[r2SCAN-D4//rev-vdW-DF2] solid BiF5, chain structure, space group I4/m, 1 formula unit per primitive cell (remark: the same calculation in rev-vdW-DF2 missed its lab check on differences between like compounds; melting and decomposition are ignored; the crystal's bond lengths may be wrong, to judge by measurements): log10(p_vap/Pa) at 0 °C = -5.0, log10(p_vap/Pa) at 25 °C = -3.3, log10(p_vap/Pa) at 50 °C = -1.8, log10(p_vap/Pa) at 100 °C = 0.5, equilibrium sublimation temperature at p = 1 Torr = 420 K
[r2SCAN+rVV10] a single Sb adatom on monolayer 1T-ZrS2: nearest-neighbor S distance at the lowest-energy site = 2.42 Å, had at the global-minimum site (zero at the clean surface's outermost atom) = 1.90 Å, q_Bader at the most stable adsorption site = 0.38 e, unsigned Hirshfeld spin moment of the adatom in its ground-state adsorption site = 0.81 μB
[rev-vdW-DF2] reaction Ru(PhEt)(chd)* → Ru(cyclo[CH2CHCHCHCHCH])(PhEt)* + H* on Ru(10-15) precovered with 5.9 CO per nm², 1.69 nm² cell, PhEt: ethylbenzene, chd: 1,3-cyclohexadiene: transition-state C–H bond length for the bond being broken = 1.61 Å, magnitude of the imaginary frequency at the transition state in the rigid-slab approximation = 851 cm⁻¹, q_Bader(ads) at the TS = -0.24 e, ZPE difference between transition state and initial state = -0.11 eV
[DLPNO-CCSD(T)/CBS//B3LYP-D4 plus ωB97M-V/SMD solvation] the aqueous cleavage of the Si-C bond of SiF3-C2H5 (a cluster model of a low-k film, as made or after a plasma) by HF2⁻, 3 further explicit waters, etchant at 1 mol/L, associative path (remark: this method missed its lab check): G(product complex) − G(separated reactants) at 25 °C = -100.4 kJ/mol
[r2SCAN with HSE06 band edges] GaAl3P4 (space group P-43m), Ta on Al's site, an ordered alloy: zero-phonon line for hole capture in charge state 0 = 1.31 eV, structural relaxation energy after a defect of charge 0 captures a hole = 0.15 eV, average vibrational quantum for hole capture by a center of charge 0 = 45 meV, lower-bound Huang-Rhys factor for capture of a hole by the defect with charge 0 = 3.3, classical activation barrier to radiationless hole capture at a centre of charge 0 = 2.20 eV, FWHM at 300 K of the luminescence from hole capture by a centre of charge 0 = 0.23 eV
[r2SCAN+rVV10] Ge(100)-(2×1), with one SH and one H on each dimer, and every SH on the same side of the row, band of the bend of SH bonded to Ge (2 modes per cell) at the reacting site after the step S-H* + Hf(NMe2)4 → S-Hf(NMe2)3* + HNMe2, 1.3 nm² cell (remark: not checked against measurements; the product may have lower forms): IR intensity per cell with the field normal to the surface = 0.1 km/mol
[PBEsol on HSE06 geometries] α-Al2O3 (space group #167), complex of germanium substituting for aluminum and germanium substituting for aluminum (Ge_Al–Ge_Al), charge +1, spin 1/2, about C3 symmetry, nucleus: Al with 6 O at 1.83 to 2.00 Å, 3.4 Å from the atom with the most spin, mean of 3 alike (remark: this charge is never the stable one; the sign means little, as η is near 1): ²⁷Al CQ = -2.88 MHz
[RPBE//r2SCAN+rVV10] α-cristobalite SiO2(101) surface with 4.9 single silanols/nm², etch step (*O)3SiCl + HCl(g) + H2O(g) → (*O)2SiCl2 + *OH + H2O(g) (HCl breaking the Si-O back bond, with H2O as the proton's relay), 1.63 nm² surface cell (remark: r2SCAN+rVV10 missed its lab check on barriers; a better way to the gas may need less; a higher saddle may lie on the way; a lower path may exist; a proton is already shared or passed in the adsorbed state): max(E_later − E_earlier) over all pairs of states on the reaction pathway, desorption included = 2.40 eV
[r²SCAN] SiC (space group P63mc), Si on C's site at the C core of the basal 90° Shockley partial, 4H polytype, Burgers vector 1/3⟨1-100⟩, line along ⟨11-20⟩, glide plane (0001), core structure: glide set, with the single-period reconstruction, one defect per 12.3 Å of line: distance between silicon and its closest atom in the bulk, charge 0 = 2.15 Å, Löwdin charge of Si in the bulk, charge state 0 = -0.21 e, bulk defect relaxation volume (q = 0) = 15.7 Å^3
[r2SCAN ΔSCF on r2SCAN+rVV10 geometries] bare, distorted (100) surface of cubic TaN, surface Ta atom (bonded to 5 N, and to Cl of the adsorbate; 0.7 Å below the adsorbate-free surface's top heavy atom) beside reacted MoOCl4 (split into Cl4Mo (on N and Ta) and O (on Ta)), surface coverage 0.65 nm⁻² (remark: its lab check passed, but had no case like this; the thin slab distorts; the surface is metastable, as it has a lower form; the slab is probably too thin, so it may be 0.4 eV off; its calibration, in a metal, may not carry over; other products may be lower): EB(Ta 4f7/2) (EF = 0, calibrated to one experimental line) = 24.02 eV
[DD-PBE0 on HSE06 geometries] wurtzite AlN (space group P63mc), Y on Al's site next to a vacancy of N, charge +2, spin 1/2, about Cs symmetry, nucleus: Al with 4 N at 1.86 to 1.91 Å, 2.92 Å from the atom with the most spin, mean of 2 alike (remark: the isotropic part lacks core polarization): ²⁷Al isotropic hyperfine coupling constant = 8.65 MHz, ²⁷Al anisotropic hyperfine constant b (A∥ = a + 2b) = 0.69 MHz
[r2SCAN+rVV10] layered hexagonal (held flat) Zn0.67Mg0.33O with Sr on 16.7% of the cation sites, stress-free, one quasi-random Zn24Mg16Sr8O48 cell (remark: not checked against measurements): energy difference from the wurtzite phase, E − E_wurtzite = 64.5 meV per formula unit
[optB86b-vdW on r2SCAN geometries] VN (space group #187), iron substituting for vanadium (Fe_V) (remark: not checked against measurements): heat of solution of iron (references: bulk Fe and bulk V) = 2.79 eV
[r2SCAN ΔSCF on r2SCAN+rVV10 geometries] clean (111) surface of aluminum, surface Al atom (bonded to 9 Al, and to C of the adsorbate; 0.3 Å above the adsorbate-free surface's top heavy atom) beside intact adsorbed hexafluorobutadiene, surface coverage 0.91 nm⁻² (remark: its lab check passed, but had no case like this; at best metastable, as a reacted form is lower): EB(Al 2p3/2) (EF = 0, calibrated to one experimental line) = 72.54 eV, aluminum 2p3/2 core-electron binding energy shift (ΔCEBE) from the same level in the substrate = -0.11 eV, Al 2p3/2 XPS shift due to initial-state effects, measured from the substrate's own peak = -0.18 eV, core-hole screening contribution to the Al 2p3/2 BE shift relative to the substrate signal = 0.07 eV
[RPBE//r2SCAN+rVV10] S/Mo(211) with 16.5 S atoms nm⁻² adsorbed on the originally clean surface, reaction H2S(g) → S(surface) + H2(g), 0.97 nm² surface cell (remark: r2SCAN+rVV10 missed its lab check; a rebuilt layer, which a real surface needn't reach; r2SCAN+rVV10's magnetism here may be an artefact): average reaction energy from zero to this coverage = -1.19 eV
[r²SCAN] one boron atom introduced into the amorphous Al60Ti40 structure, in one cell, at the most stable site, with nearby atoms Al 2.19, Al 2.23, Ti 2.31, Ti 2.32, Al 2.37, Ti 2.38, Ti 2.60 Å away, without zero-point energy (remark: not checked against measurements; a learned potential made the glass): solution energy per solute atom at the energetically preferred site, with respect to α-rhombohedral boron = -0.89 eV
[RPBE on rescaled r2SCAN geometries] TaSi2 (space group P6222), interstitial P, most stable site, P next to 4 Si and 4 Ta, P taken from PH3 with release of H2 (remark: not checked against measurements): E_sol (no ZPE) = 4.17 eV, E_sol incl. r2SCAN ZPE = 4.01 eV
[rev-vdW-DF2] acac detachment on Al/Ru-terminated RuAl(110) (Al(CH3CH(CH2)CH3)(acac) → Al(CH3CH(CH2)CH3) + acac, all species adsorbed), acac: acetylacetonate (remark: DFT didn't follow the whole path): transition-state Al–O bond length for the bond being broken = 2.06 Å, magnitude of the imaginary frequency at the transition state in the rigid-slab approximation = 143 cm⁻¹, q_Bader(ads) at the TS = -0.51 e, ZPE difference between transition state and initial state = -0.02 eV
[PBEsol on HSE06 geometries] monoclinic ZrO2 (space group P21/c), Sc on Zr's site next to Y on Zr's site, charge -1, spin 1/2, about C1 symmetry, nucleus: O with 2 Zr at 2.00 to 2.12 Å and 1 Y at 2.17 Å, 2.9 Å from the atom with the most spin (remark: this charge is never the stable one): isotropic hyperfine interaction with the oxygen-17 nucleus = -4.37 MHz, axial component of the ¹⁷O hyperfine tensor, (A∥ − A_iso)/2 = -7.94 MHz, ¹⁷O CQ = -1.07 MHz, spin density integrated over the atom's Voronoi cell = 0.051 electrons
[r²SCAN] diamond cubic Si, complex of tellurium at a substitutional site and tin at a substitutional site (Te_Si–Sn_Si), spin-polarized, total moment 0 μB at charge state +2 and 1 μB at charge state +1 (remark: depends on the cell's size; such energies were too low in their lab check): vertical PL energy, conduction band electron captured by the defect at q = +2 = 0.32 eV, vertical photoionization energy for electron emission from charge state +1 = 0.37 eV, vertical optical emission energy, defect to valence band, charge +1 before capture = 0.40 eV, vertical photoionization energy for hole emission from charge state +2 = 0.46 eV
[HSE06-D3(BJ) on r2SCAN+rVV10 geometries] one CH4 molecule on suspended graphene containing a single-ring six-atom hole (remark: r2SCAN+rVV10 missed its lab check on the few such cases measured; one such state, which may not be the lowest): energy relative to the free gas, dissociated and chemisorbed = -8.72 eV
[rev-vdW-DF2] a single Ag adatom on bare anatase TiO2(101) (remark: the same calculation in r2SCAN+rVV10 missed its lab check on barriers): lowest hopping diffusion barrier = 0.618 eV
[r2SCAN+rVV10] polar tetragonal (P4mm) PbTiO3(001) slab between the (001) faces of two short-circuited silver electrodes, thickness 16 cation planes, terminations TiO2 (bottom) and PbO (top), fcc Ag strained to fit the film, abrupt monodomain, upward polarization reached by spontaneous reversal of an initially downward one, plane 1 at the bottom interface (remark: not checked against measurements; the electrode is strained by up to 5.0%): out-of-plane polar cation–anion displacement in cation layer 1 = 0.32 Å, out-of-plane polar cation–anion displacement in cation layer 2 = 0.30 Å, out-of-plane polar cation–anion displacement in cation layer 3 = 0.29 Å, out-of-plane polar cation–anion displacement in cation layer 4 = 0.35 Å, out-of-plane polar cation–anion displacement in cation layer 5 = 0.27 Å, out-of-plane polar cation–anion displacement in cation layer 6 = 0.35 Å
[optB88-vdW//rev-vdW-DF2] adsorbed H atom on the Al-terminated Al3Ti(110) surface precovered with 8.6 I atoms/nm², surface cell area 1.4 nm² (remark: the same calculation in rev-vdW-DF2 missed its lab check on clean surfaces; the surface itself rearranges; the layer rearranges into a lower form than its reference; an adsorbed state may be short-lived; the search may have missed a lower arrangement of the layer; may include a further rebuilding of the surface): formation energy referenced to gas-phase H2 = -0.27 eV, change in adsorbate binding energy from the clean surface (positive = weakened, negative = strengthened) = -0.13 eV
[RPBE-D3//r2SCAN+rVV10] ZrCl4 on rutile GeO2(110) with a fluorinated surface of 5.6 terminal and 5.6 bridging F per nm², 0.93 intact molecules per nm² (remark: not checked against measurements; depends on the slab's thickness): electronic adsorption energy ΔE_ads, exothermic negative = -0.36 eV
[PBE0-D3(BJ)/SMD//B3LYP-D4] the aqueous oxidation of the Ge-Si bond of GeH2(OH)-SiH3 (a cluster model of SiGe) by ClO⁻, 3 further explicit waters, etchant at 1 mol/L, multistep oxidation (remark: this method missed its lab check; only the oxidant's O transfer was searched, and its Cl transfer may be much faster; ωB97M-V's barriers for Ge and SiGe are far above those from measured etch rates): ΔG‡ at 25 °C (maximum rise in G from the reactants or any prior minimum) = 47.8 kJ/mol, log10 of the reaction rate per bond in 1/s from the Eyring equation at 25 °C with 1 M etchant = 4.4
[r²SCAN] bixbyite Y2O3, complex of germanium substituting for yttrium and aluminum substituting for yttrium (Ge_Y–Al_Y), q = -1, sites: Y (6 O at 2.25–2.33 Å) and Y (6 O at 2.28 Å) (remark: such values missed their lab check): O 1s binding energy shift from the defect-free crystal in the initial-state approximation, for one atom 1.6 Å from the defect centre (lower value of 2 site types at this distance) = -0.81 eV, initial-state chemical shift of the oxygen 1s binding energy, referenced to the perfect lattice, for the atom with the higher value of 2 distinct kinds lying 1.6 Å from the centre of the defect = -0.12 eV, initial-state ΔBE(O 1s) vs. defect-free crystal (single atom at r = 2.5 Å from defect center) = 0.01 eV, initial-state ΔBE(O 1s) vs. defect-free crystal (single atom at r = 2.8 Å from defect center) = -0.05 eV, initial-state ΔBE(O 1s) vs. defect-free crystal (single atom at r = 3.0 Å from defect center) = 0.06 eV, initial-state ΔBE(O 1s) vs. defect-free crystal (single atom at r = 3.2 Å from defect center) = -0.89 eV
[LC-ωPBE-D3(BJ)/SMD//B3LYP-D4] aqueous In–O bond breaking by the HF2⁻ ion in a silicate of indium modeled as the cluster [In(OH)3-OSi(OH)3]⁻, 3 additional explicit water molecules, 1 M etchant, pathway in which the metal first binds the incoming group (remark: this method missed its lab check; continuum solvation is poor at so high a charge; includes the metal's uptake of water; the metal may hold too few waters; forms with a further bridge, which can be much lower, were left out): G_rel of the reactant complex (RC) at 25 °C, with the infinitely separated reactants set to zero = -7.0 kJ/mol, relative Gibbs energy of TS1 (In-F formation, 25 °C, separated reactants taken as zero) = 10.1 kJ/mol, ΔG‡(TS3) relative to separated reactants (In–O scission + 2 H transfers, 25 °C) = 2.7 kJ/mol
[LAK on r2SCAN geometries] amorphous In-Ga-Zn oxide (In:Ga:Zn = 2:1:1), In atom (bonded to 6 O; to 5 O without the defect; 3.33 Å from the defect) at an O vacancy with one H 3.1 Å away (charge -1; as H on metal; the missing O was bonded to 1 Ga and 2 Zn; the metals nearest to the vacant site are Zn at 1.6 Å, Ga at 1.6 Å, Zn at 2.2 Å, Zn at 2.6 Å and In at 3.3 Å) (remark: such values missed their lab check, which had only other elements; a learned potential made the glass; the structure isn't a minimum in HSE06; it may ionize in a larger cell; metals trap two of the electrons, and in HSE06 such forms are almost never as stable as charge +1; the sign means little, as η is near 1): ¹¹⁵In quadrupole coupling C_Q (eQV_zz/h) = -169 MHz
[ωB97M-V/SMD//B3LYP-D4] Si–Si bond cleavage in the silicon cluster model SiF3-SiH3 by HF and H3O⁺ in aqueous solution, 3 extra explicit H2O, [preassociated etchant] = 1 M, associative mechanism (remark: this method missed its lab check): gas-phase ΔEel part of the activation Gibbs energy at 25 °C = 204.5 kJ/mol, implicit solvation contribution to the free energy barrier at 25 °C = -135.3 kJ/mol, vibrational zero-point term in the activation Gibbs energy at T = 25 °C = 12.4 kJ/mol, thermal enthalpy term in the activation free energy at 25 °C = 0.0 kJ/mol, entropic contribution (−TΔS‡) to the Gibbs free energy of activation at 25 °C = 54.0 kJ/mol
[HSE06 + a hydrogenic model with r2SCAN's band mass] ordered Ga0.5Al0.5Sb (space group #115), tin substituting for gallium (Sn_Ga), ordered alloy (remark: spin-orbit coupling matters here, and is left out; not converged with the cell's size; this method missed its lab check): (1+/0) CTL above the VBM = 1.08 eV, (1+/0) CTL below the CBM = 0.01 eV
[HSE06 ΔSCF on r2SCAN+rVV10 geometries] a-HfO2 (6.7 OH/nm²), Zr atom (in Cl3Zr; bonded to 3 Cl, and to 2 O of the surface) of the adsorbed product of the step O-H* + ZrCl4 → O-ZrCl3* + HCl, surface coverage 0.84 nm⁻² (remark: its lab check passed, but had no case like this; one small patch, and a learned potential made the glass; its calibration, in a metal, may not carry over; the product may have lower forms; less sure for a transition metal in a compound): Zr 3d5/2 binding energy (referenced to the vacuum level of the adsorbate-free surface, calibrated to one measured line) = 186.45 eV